DD-RSH-CAM predicts that As incorporated on the Pb sublattice in Pb₂ZrTiO₆ [R3m] (Wyckoff 3a site, 9-fold coordinated by O, mean neighbour distance 2.77 Å) (remark: this method missed its lab check) has a transition level above valence band (+3/+1) of 0.84 eV, a transition level below conduction band (+3/+1) of 3.54 eV, a transition level above valence band (+1/0) of 3.24 eV and a transition level below conduction band (+1/0) of 1.14 eV.
rev-vdW-DF2 predicts that (N_Se–V_Se) pair, both in one Se plane, in free-standing trigonal-prismatic (2H) monolayer MoSe₂ (remark: not checked against measurements) has a binding energy (positive if they attract) (between neutral defects) of 0.08 eV.
PBE0-D3(BJ)//ωB97X-D3(BJ) predicts that the gas-phase electron-impact dissociative ionization e + SiF₂Br → SiF₂⁺ + Br + 2e (remark: not checked against measurements) has a thermochemical threshold energy at 0 K of 12.73 eV.
r2SCAN+rVV10 predicts that a t-ZrO₂ (100) slab in vacuum (P42/nmc, 8 cation layers) (indexing cell 3.6 Å × 3.6 Å × 5.2 Å, H₂O uptake of 5 per 37 Å² per side) (remark: not checked against measurements) has a mean bond length of O bound to 3 cations (at the surface) of 2.10 Å, a mean Bader charge of O bound to 3 cations (at the surface) of -1.30 e, a mean bond length of OH bound to 1 cation (at the surface) of 2.11 Å, a mean Bader charge of OH bound to 1 cation (at the surface) of -0.68 e, a mean bond length of OH bound to 2 cations (at the surface) of 2.16 Å and a mean Bader charge of OH bound to 2 cations (at the surface) of -0.70 e.
r2SCAN predicts that N on O's site next to interstitial H in monoclinic HfO2 [P21/c] (charge +2, on the O site with 3 Hf at 2.04 to 2.14 Å) has a Bader charge of O (one atom 1.7 Å from the defect's centre) of -0.91 e, a Bader charge of O (one atom 2.3 Å from the defect's centre) of -1.30 e, a Bader charge of Hf (mean over 2 atoms 2.4 Å from the defect's centre) of 2.60 e, a Bader charge of O (one atom 2.6 Å from the defect's centre) of -1.36 e, a Bader charge of O (mean over 2 atoms 2.7 Å from the defect's centre) of -1.35 e and a Bader charge of Hf (one atom 2.7 Å from the defect's centre) of 2.65 e.
PBE0-D3(BJ) on r2SCAN+rVV10 geometries predicts that the reaction Si-OH + NH3 → Si-NH2 + H2O of one molecule with one Si-OH bond in a-SiO₂ (1 OH per 6 Si, Si₃₆O₇₅H₆ supercell) (for cleavage of one typical Si–O bond of length 1.61 Å, Si center bound to 4 O, departing O bound to 1 H and 1 Si, Si–O–H angle 123°) (remark: the glass is a bond-switching model) has a computed gap of the cell at Γ (before the molecule comes) of 8.20 eV, a computed gap of the cell at Γ (with the molecule beside it, before it reacts) of 7.06 eV, a computed gap of the cell at Γ (at the transition state) of 7.02 eV and a computed gap of the cell at Γ (in the product) of 6.63 eV.
transition-state theory on optB88-vdW//r2SCAN+rVV10 gives the reaction Hf(NMe2)4 → C8H23HfN4* + H* (by C-H scission; Hf(NMe2)4 = tetrakis(dimethylamido)hafnium) at a full inhibitor layer of 3-hexyne (bound by hexyne → C6H9* + ½ H2; 3.2 per nm²) on clean Ru(0001) (1.57 nm² surface unit cell, gas-phase pressure of 10 Pa) (remark: not checked against measurements; with estimated vibrations) a Arrhenius activation energy of the reaction from the adsorbed state (250 °C) of 1.83 eV, a log10 of the rate constant of the reaction from the adsorbed state in s⁻¹ (250 °C) of -9.0 and a log10 of the reaction probability per collision (250 °C) of -18.9.
rev-vdW-DF2 predicts that Nb(CO)4 adsorbed on Si-terminated NbSi2(10-12) (remark: the surface itself rearranges) has a net Bader charge on the adsorbate of -1.34 e, a work function change on adsorption (one adsorbate per 1.53 nm²) of 0.12 eV and a highest harmonic wavenumber of the adsorbate of 1991 cm-1.